HSE12+SOC gives Bi2Sr3BaO (space group Immm) (remark: doubtful: the cell and its end members may not have kept one structure) a formation energy referenced to the I4/mmm phases of Ba4Bi2O and Sr4Bi2O of 54.05 meV per atom.